First-principles data

Task: estimate the HSE06 ΔSCF on r2SCAN+rVV10 geometries result for a surface O atom (bonded to Si, and to Si of the adsorbate; 0.6 Å below the adsorbate-free surface's top heavy atom; one of 3 alike) beside the adsorbed product of the step O-H* + (O)2SiHCl* → (O)3SiH* + HCl (earlier: SiHCl3 binds at O-H and loses Cl as HCl, then the grafted group loses Cl as HCl to another O-H) on amorphous SiO2 with 4.1 OH per nm² (coverage 0.69 per nm²) (remark: its lab check passed, but had no case like this; one small patch, and a learned potential made the glass; the surface is metastable, as it has a lower form; the product may have lower forms).
Answer: O 1s XPS binding energy referred to the vacuum level of the surface before adsorption and calibrated to a single measured peak 538.31 eV and O 1s binding energy shift relative to the substrate peak 0.14 eV

Task: estimate the HSE06 ΔSCF on r2SCAN+rVV10 geometries result for an O atom (in a molecule with no bond to the surface; bonded to H and C; donating an H bond to O) of intact adsorbed HCOOH on hydroxyl-covered (0001) face of alpha-Al2O3 bearing 15.3 bridged OH groups per square nanometre (coverage 0.73 per nm²).
Answer: O 1s XPS binding energy referred to the vacuum level of the surface before adsorption and calibrated to a single measured peak 537.76 eV and O 1s binding energy shift relative to the substrate peak 3.60 eV